{"formula": "reaction (Cp)* → cyclo[CCHCHCHCH]* + H* on Mo/Si-terminated tetragonal MoSi2(110)", "xc": "r2SCAN+rVV10//rev-vdW-DF2", "remark": "not checked against measurements", "reaction energy with each species adsorbed separately [eV]": -0.01}
{"formula": "dissociation of adsorbed CH3OH into adsorbed CH3 and adsorbed OH on Ir(211) bearing 1.6 acetylacetonate ligands per nm²", "case": "1.82 nm² cell, acac: acetylacetonate", "xc": "rev-vdW-DF2", "remark": "not checked against measurements; the layer has a lower arrangement that the search missed; the search may have missed a lower arrangement of the layer", "reaction energy with each species adsorbed separately [eV]": -0.79}
{"formula": "clean anatase TiO2 (001) slab", "case": "etch step *Ti + *OH + HBr(g) → *Ti-Br + H2O(g) (HBr turning OH into H2O; once the site has reacted with 1 HBr), 1.28 nm² supercell", "xc": "HSE06-D3(BJ)//r2SCAN+rVV10", "remark": "not checked against measurements; other bonds change too; the surface is metastable, as it has a lower form", "reaction energy ΔE = E(separated products) − E(separated reactants), best site found [eV]": -0.32}
{"formula": "hydroxylated α-cristobalite SiO2(101) with 4.9 single silanols per nm²", "case": "reaction O-H* + Co(acac)3 → O-Co(acac)2* + Hacac (first ligand exchange), 1.63 nm² supercell", "xc": "RPBE//r2SCAN+rVV10", "remark": "not checked against measurements; a structure isn't fully relaxed", "E_rxn at the most stable site found (separated products vs. separated reactants) [eV]": 1.14}
{"formula": "surface reaction [Rh(CH3C(O)CHC(CH2)O)(acac)]_ad → [Rh(acac)]_ad + [CH3C(O)CHC(CH2)O]_ad on the (100) facet of Rh", "case": "acac: acetylacetonate", "xc": "RPBE//rev-vdW-DF2", "remark": "this method puts whole depositions too far uphill", "reaction energy with each species adsorbed separately [eV]": -0.03}
{"formula": "Ta(110) with 3.3 Br per nm² on its terrace", "case": "etch step *TaBr2 + *Br → TaBr3(g) (the Ta is an adatom, and takes Br from the terrace), 1.23 nm² cell", "xc": "r2SCAN+rVV10", "remark": "not checked against measurements", "reaction energy to the adsorbed product in its lowest form found [eV]": 0.19}
{"formula": "elementary step H2O2* → 2OH* on the Co(0001) surface", "xc": "optB88-vdW//rev-vdW-DF2", "remark": "not checked against measurements", "reaction energy with each species adsorbed separately [eV]": -4.03}
{"formula": "CH3CH2I* → C2H5* + I* on Ru(0001) at a precoverage of 1.3 COD per nm²", "case": "1.59 nm² cell, cod: 1,5-cyclooctadiene", "xc": "RPBE//rev-vdW-DF2", "remark": "not checked against measurements", "reaction energy with each species adsorbed separately [eV]": -1.19}
{"formula": "reaction Al(C2H5)(EtCp)* → Al(EtCp)* + C2H5* on Al-terminated NiAl(100)", "xc": "RPBE//rev-vdW-DF2", "remark": "this method puts whole depositions too far uphill; an adsorbate's ring lies on the surface, and has nearly left its metal", "reaction energy with each species adsorbed separately [eV]": -0.24}
{"formula": "BSG (Si30B8O72, B:Si = 4:15)", "case": "reaction Si-O + HCl → Si-Cl + H-O of one molecule with one Si-O bond, avg. over 3 typical bond sites", "xc": "PBE0-D3(BJ) on r2SCAN+rVV10 geometries", "remark": "the same calculation in r2SCAN+rVV10 missed its lab check on reaction energies; the glass is a bond-switching model", "Δ_rE relative to the infinitely separated molecule and glass, negative if exoergic [eV]": 0.94}
{"formula": "reaction Ti(CH3)Cp2* → TiCp2* + CH3* on N/Ti-terminated TiN(100)", "xc": "rev-vdW-DF2", "remark": "this method puts whole depositions too far uphill", "reaction energy with each species adsorbed separately [eV]": 0.78}
{"formula": "bare cubic TaN(100), distorted", "case": "reaction Hf(NMe2)3* → Hf(NMe2)2* + NMe2* (further dissociation; following Hf(NMe2)4 → Hf(NMe2)3* + NMe2*; the grafted Hf is bonded to one N of the surface), 1.54 nm² supercell", "xc": "RPBE//r2SCAN+rVV10", "remark": "not checked against measurements; its electronic state is in doubt; the ideal slab's distortion is peculiar to this cell", "reaction energy [eV]": 0.78, "reaction energy into the product at the optimal site identified [eV]": 0.31}
{"formula": "reaction Hf(cyclo[CCHCHCHCH])Cp(NH)Cl* → Hf(cyclo[CCHCHCHCH])Cp(NH)* + Cl* on Hf/N-terminated HfN(100)", "xc": "RPBE//rev-vdW-DF2", "remark": "this method puts whole depositions too far uphill", "reaction energy with each species adsorbed separately [eV]": -0.34}
{"formula": "Si3N4 (amorphous, surface NH2: 4.3 nm⁻², surface NH: 4.3 nm⁻²)", "case": "etch step (*N)SiF3 + HF(g) + HF(g) → *NH + HF(g) + SiF4(g) (HF breaking the last Si-N back bond, with a second HF as the proton's relay; once the site has reacted with 2 HF), at the Si atom initially coordinated to three F at 1.57, 1.58 and 1.59 Å and one N at 1.68 Å, breaking the 1.68 Å bond, 1.16 nm² supercell", "xc": "HSE06-D3(BJ)//r2SCAN+rVV10", "remark": "not checked against measurements; its edge-sharing tetrahedra may be unusually reactive; one patch of a glass that a learned potential made; one site of one small amorphous model; the by-product is still bonded; the reference surface relaxed to a lower form; the surface is metastable, as it has a lower form", "E(adsorbed products) − E(separated reactants) [eV]": -1.07}
{"formula": "reaction AlH(Cp)* → AlH* + (Cp)* on Al/Cu-terminated η2-CuAl(001) (axes b < c < a)", "xc": "rev-vdW-DF2", "remark": "this method puts whole depositions too far uphill", "reaction energy with each species adsorbed separately [eV]": -0.33}
{"formula": "decomposition step of surface-bound cyclic CH(SiH)CHCHCHCH to cyclic CH(Si)CHCHCHCH plus adsorbed H on Si/Ti-terminated Ti5Si3(0001)", "xc": "RPBE//rev-vdW-DF2", "remark": "not checked against measurements; the program warned about an electronic state", "reaction energy with each species adsorbed separately [eV]": -0.83}
{"formula": "amorphous Al2SiO5", "case": "reaction Al-O + H2 → Al-H + H-O of one molecule with one Al-O bond, mean over 3 typical bonds", "xc": "r2SCAN+rVV10", "remark": "this method missed its lab check on reaction energies; a learned potential made the glass; the search is unsure in glasses with a metal; many such bonds gave no path; at some sites the attacked bond doesn't fully break", "Δ_rE relative to the infinitely separated molecule and glass, negative if exoergic [eV]": 2.17}
{"formula": "POF3* dissociation to PF3* + O* at the (111) surface of platinum", "xc": "RPBE//rev-vdW-DF2", "remark": "not checked against measurements", "reaction energy with each species adsorbed separately [eV]": 0.48}
{"formula": "mono-F-terminated Si(111), one F per top-layer Si", "case": "etch step (*Si)2SiF2 + Cl(g) → (*Si)SiClF2 + *Si• (Cl• breaking the Si-Si back bond; once the site has reacted with 1 F2), 1.15 nm² supercell", "xc": "HSE06-D3(BJ)//r2SCAN+rVV10 with a CCSD(T) cluster correction", "remark": "not checked against measurements; an adsorbed atom starts beneath the surface; its electronic state is in doubt; without the halogen atom's spin-orbit coupling", "reaction energy with the separated reactants as the zero of energy [eV]": -2.15}
{"formula": "Cl elimination from adsorbed cyclo[CH(SiCl3)CHCHCHCH] to cyclo[CH(SiCl2)CHCHCHCH]* and Cl* on the C54-TiSi2(131) surface terminated by both Si and Ti (axes a < b < c)", "xc": "optB88-vdW//rev-vdW-DF2", "remark": "not checked against measurements", "reaction energy with each species adsorbed separately [eV]": -2.05}
{"formula": "organosilicate glass (SiCOH) with one methyl group to three Si (modelled as Si30C10O55H30)", "case": "reaction Si-CH3 + H2S → Si-SH + CH4 of one molecule with one Si-CH3 bond, at one 1.84 Å bond picked as typical, with the attacked Si bonded to 3 O and 1 C, and the leaving C to 3 H and 1 Si at angles of 110°, 111° and 111° to the bond", "xc": "r2SCAN+rVV10", "remark": "this method missed its lab check on reaction energies; the glass is a bond-switching model", "energy change on reaction (starting from the free gas and the empty glass, by-product lost to the gas phase, negative if energetically favoured) [eV]": -0.61}
{"formula": "CoCl2* + H* → CoCl* + HCl* on Al/Co-terminated CoAl(110) with 6.6 H/nm² precoverage", "case": "supercell area of 0.91 nm²", "xc": "rev-vdW-DF2", "remark": "this method puts whole depositions too far uphill", "reaction energy with each species adsorbed separately [eV]": 1.15}
{"formula": "breakdown of surface-bound SiH3SiH to adsorbed SiH3 and SiH fragments on (010)-oriented ScSi (Sc/Si surface termination, unit cell edges c < a < b)", "xc": "RPBE//rev-vdW-DF2", "remark": "not checked against measurements", "reaction energy with each species adsorbed separately [eV]": -0.53}
{"formula": "Mo(C6H6)2* → Mo(C6H6)* + C6H6* on Mo(110) precovered with 11.4 O atoms/nm²", "case": "supercell area of 1.75 nm²", "xc": "optB88-vdW//rev-vdW-DF2", "remark": "this method puts whole depositions too far uphill; includes a transfer of charge that depends on the cell, and is probably overstated; the layer rearranges into a higher form than its reference, and a lower one may exist; the layer has a lower arrangement that the search missed", "reaction energy with each species adsorbed separately [eV]": -0.79}